Calculated properties

With r2SCAN, we obtain for HfMnP (space group Pnma) a ρλ along the worst axis of 60.6 ×10⁻¹⁶ Ω m² and a charge-current spin polarization Pj of -35 %.